DFT results

Q: What does HSE06 ΔSCF on r2SCAN+rVV10 geometries give for an O atom (in a molecule with no bond to the surface; bonded to C and Si; accepting an H bond from O; one of 3 alike) of intact adsorbed SiMe(OMe)3 on α-cristobalite SiO$_2$(101) slab with single (Q3) silanols at a coverage of 4.9 nm⁻² (θ = 0.61 nm⁻²) (remark: its lab check passed, but had no case like this)?
A: The binding energy E$_b$ of the oxygen 1s level with respect to the vacuum level of the surface without adsorbates (calibrated to one measured line) is 538.62 eV and the O 1s core-level shift with respect to the substrate line is 0.67 eV.

Q: What does HSE06 ΔSCF on r2SCAN+rVV10 geometries give for a surface O atom (bonded to Zr, and to Ga of the adsorbate; accepting an H bond from O; 0.3 Å above the adsorbate-free surface's top heavy atom) beside the adsorbed product of the step O-H* + GaMe3 → O-GaMe2* + CH4 on hydroxylated monoclinic ZrO$_2$($\bar{1}$11) surface (4.5 bridging OH/nm²) (θ = 0.75 nm⁻²) (remark: its lab check passed, but had no case like this; the product may have lower forms)?
A: The binding energy E$_b$ of the oxygen 1s level with respect to the vacuum level of the surface without adsorbates (calibrated to one measured line) is 533.74 eV and the O 1s core-level shift with respect to the substrate line is -0.90 eV.

Task: estimate the HSE06 ΔSCF on r2SCAN+rVV10 geometries result for a surface O atom (bonded to H and Ti, and to Ti of the adsorbate; 0.4 Å above the adsorbate-free surface's top heavy atom) beside the adsorbed product of the step O-Ti(OMe)3* + H2O → O-Ti(OH)(OMe)2* + MeOH (earlier: Ti(OMe)4 monomer binds at O-H and loses OMe as MeOH) on hydroxylated anatase TiO2(001), with 4.7 terminal OH per nm² (coverage 0.78 per nm²) (remark: its lab check passed, but had no case like this; the real surface's full reconstruction is left out; the product may have lower forms).
Answer: binding energy E$_b$ of the oxygen 1s level with respect to the vacuum level of the surface without adsorbates (calibrated to one measured line) 537.74 eV and O 1s core-level shift with respect to the substrate line 1.99 eV

Task: estimate the r2SCAN ΔSCF on r2SCAN+rVV10 geometries result for an O atom (in C6H15O3Ti; bonded to C and Ti) of the adsorbed product of the step O-Ti(OiPr)3* + H2O → O-Ti(OH)(OiPr)2* + iPrOH (earlier: Ti(OiPr)4 binds at O-H and loses OiPr as iPrOH) on amorphous InGaZnO4 with 6.9 OH per nm² (coverage 0.86 per nm²) (remark: its lab check passed, but had no case like this; one small patch, and a learned potential made the glass; the surface is metastable, as it has a lower form; the product may have lower forms).
Answer: binding energy E$_b$ of the oxygen 1s level with respect to the vacuum level of the surface without adsorbates (calibrated to one measured line) 535.90 eV, O 1s core-level shift with respect to the substrate line 1.35 eV, initial-state O 1s chemical shift referenced to the substrate signal 0.58 eV and O 1s core-level shift from the substrate line (final-state part only) 0.77 eV

Task: estimate the HSE06 ΔSCF on r2SCAN+rVV10 geometries result for an O atom (bonded to H and C; donating an H bond to O) of intact adsorbed acetylacetone (enol) on hydroxylated monoclinic HfO2(001), with 7.6 bridging OH per nm² (coverage 0.95 per nm²) (remark: its lab check passed, but had no case like this; at best metastable, as a reacted form is lower).
Answer: binding energy E$_b$ of the oxygen 1s level with respect to the vacuum level of the surface without adsorbates (calibrated to one measured line) 537.99 eV and O 1s core-level shift with respect to the substrate line 2.68 eV

Q: What does HSE06 ΔSCF on r2SCAN+rVV10 geometries give for a surface O atom (bonded to 2 Al, and to Ta of the adsorbate; 0.1 Å above the adsorbate-free surface's top heavy atom; one of 2 alike) beside the adsorbed product of the step O-H* + O-TaCl4* → (O)2TaCl3* + HCl (earlier: TaCl5 binds at O-H and loses Cl as HCl) on hydroxylated α-Al2O3(0001), with 15.3 bridging OH per nm² (coverage 0.73 per nm²) (remark: its lab check passed, but had no case like this; the product may have lower forms)?
A: The binding energy E$_b$ of the oxygen 1s level with respect to the vacuum level of the surface without adsorbates (calibrated to one measured line) is 534.47 eV and the O 1s core-level shift with respect to the substrate line is 0.32 eV.

Q: What does PBEsol ΔSCF on r2SCAN+rVV10 geometries give for a surface O atom (bonded to 2 H and Zn; donating 2 H bonds to O; 0.6 Å above the adsorbate-free surface's top heavy atom) beside intact adsorbed HfCl4 on hydroxylated wurtzite ZnO(0001) with a bridging OH density of 5.6 × 10¹⁴ cm⁻² (θ = 0.92 nm⁻²) (remark: its lab check passed, but had no case like this; the slab has an unscreened polarization field; the slab's own field lowers the top's lines by roughly 0.2 eV against the substrate's; a bond of the surface opens)?
A: The binding energy E$_b$ of the oxygen 1s level with respect to the vacuum level of the surface without adsorbates (calibrated to one measured line) is 535.77 eV and the O 1s core-level shift with respect to the substrate line is 2.25 eV.

Task: estimate the r2SCAN ΔSCF on r2SCAN+rVV10 geometries result for a surface O atom (bonded to Ge, and to Ti of the adsorbate; level with the adsorbate-free surface's top heavy atom) beside the adsorbed product of the step O-H* + TiCl4 → O-TiCl3* + HCl on Ge(100)-(2×1), with one OH and one H on each dimer, and every OH on the same side of the row (coverage 0.78 per nm²) (remark: its lab check passed, but had no case like this; the product may have lower forms).
Answer: binding energy E$_b$ of the oxygen 1s level with respect to the vacuum level of the surface without adsorbates (calibrated to one measured line) 535.83 eV

Task: estimate the r2SCAN ΔSCF on r2SCAN+rVV10 geometries result for a surface O atom (bonded to H and Ta, and to Ti of the adsorbate; 1.1 Å below the adsorbate-free surface's top heavy atom) beside the adsorbed product of the step O-Ti(NMe2)3* + H2O → O-Ti(NMe2)2(OH)* + HNMe2 (earlier: Ti(NMe2)4 binds at O-H and loses NMe2 as HNMe2) on non-crystalline Ta$_2$O$_5$ carrying 4.7 OH per nm² of surface (θ = 0.79 nm⁻²) (remark: its lab check passed, but had no case like this; one small patch, and a learned potential made the glass; the surface is metastable, as it has a lower form; the product may have lower forms).
Answer: binding energy E$_b$ of the oxygen 1s level with respect to the vacuum level of the surface without adsorbates (calibrated to one measured line) 536.38 eV, O 1s core-level shift with respect to the substrate line 1.14 eV, initial-state O 1s chemical shift referenced to the substrate signal 0.16 eV and O 1s core-level shift from the substrate line (final-state part only) 0.98 eV

Q: What does LAK ΔSCF on r2SCAN geometries give for an O atom (bonded to 2 Hf at 1.89 to 2.12 Å and 1 Ta at 2.22 Å; 3.1 Å from the defect's centre; 2.0 Å into the monoclinic HfO2(001) from the electrode's outer plane) at Cl on O's site (2.2 Å into the monoclinic HfO2(001) from the electrode's outer plane) in a stack of monoclinic HfO2(001) between TaN(001) electrodes (remark: atoms' shifts narrowly missed their lab check; one small model of the interface; the stack has a lower, rebuilt form; the oxide's binding energies are probably too high)?
A: The O 1s BE (vs. E$_F$, calibrated to one measured line) is 531.75 eV.

Task: estimate the PBEsol ΔSCF on r2SCAN+rVV10 geometries result for an O atom (in a molecule with no bond to the surface; bonded to C and Hf; O-C 1.42 Å, O-Hf 1.91 Å) of intact adsorbed Hf(OtBu)4 on β-Si$_3$N$_4$(0001) (6.0 NH$_2$/nm², 6.0 NH/nm²) (θ = 0.67 nm⁻²) (remark: its lab check passed, but had no case like this).
Answer: binding energy E$_b$ of the oxygen 1s level with respect to the vacuum level of the surface without adsorbates (calibrated to one measured line) 536.23 eV

Q: What does LAK ΔSCF on r2SCAN geometries give for an O atom (bonded to 2 Mo at 1.97 to 2.08 Å and 1 La at 2.21 Å; bonded to the added La; 1.3 Å outside the electrode's outer plane) at La on Mo's site (1.6 Å into the amorphous SiO2 from the electrode's outer plane) in a stack of Mo(110)/a-SiO$_2$/Mo(110) MIM structure with 1.8 added oxygen atoms per nm² (remark: atoms' shifts narrowly missed their lab check; one small model of the interface; the stack has a lower, rebuilt form; includes a wider rearrangement of the stack; atoms move off their sites; the oxide's binding energies are probably too high)?
A: The O 1s BE (vs. E$_F$, calibrated to one measured line) is 529.95 eV.

Task: estimate the r2SCAN ΔSCF result for an O atom (bonded to 2 Zr at 2.02 to 2.15 Å and 1 Hf at 2.29 Å; 2.1 Å from the defect's centre; 4.0 Å into the orthorhombic Hf0.5Zr0.5O2 from the electrode's outer plane that the polarization points towards) at an O vacancy (2.0 Å into the orthorhombic Hf0.5Zr0.5O2 from the electrode's outer plane that the polarization points towards) in a stack of orthorhombic Hf$_{0.5}$Zr$_{0.5}$O$_2$ film between (001)-oriented tungsten electrodes (remark: atoms' shifts narrowly missed their lab check; one small model of the interface; the oxide's binding energies are probably too high).
Answer: O 1s BE (vs. E$_F$, calibrated to one measured line) 530.68 eV

Q: What does PBEsol ΔSCF on r2SCAN+rVV10 geometries give for an O atom (in Cl2MoO2; bonded to Mo, and to Ga of the surface) of reacted MoO2Cl2 (turned into Cl2FMoO2 (with F from the slab, on F and Ga)) on GaN(10-10), with one F on each top Ga and one H on each top N (θ = 1.01 nm⁻²) (remark: its lab check passed, but had no case like this; other products may be lower)?
A: The binding energy E$_b$ of the oxygen 1s level with respect to the vacuum level of the surface without adsorbates (calibrated to one measured line) is 537.04 eV.

Task: estimate the r2SCAN ΔSCF on r2SCAN+rVV10 geometries result for an O atom (bonded to C) of intact adsorbed CO on bare Co(0001) (coverage 1.19 per nm²).
Answer: O 1s binding energy (referenced to the Fermi level, calibrated to one measured line) 530.74 eV

Task: estimate the r2SCAN ΔSCF on r2SCAN+rVV10 geometries result for a surface O atom (bonded to H and 3 Y; 0.7 Å below the adsorbate-free surface's top heavy atom) beside reacted acetylacetone (enol) (split into C5H7O2 (on Y) and H (on O)) on (111) facet of Y$_2$O$_3$ in the bixbyite structure, hydroxylated to 3.1 bridging OH per nm² (θ = 0.52 nm⁻²) (remark: its lab check passed, but had no case like this; other products may be lower).
Answer: binding energy E$_b$ of the oxygen 1s level with respect to the vacuum level of the surface without adsorbates (calibrated to one measured line) 535.59 eV, O 1s core-level shift with respect to the substrate line 2.70 eV, initial-state O 1s chemical shift referenced to the substrate signal 1.44 eV and O 1s core-level shift from the substrate line (final-state part only) 1.26 eV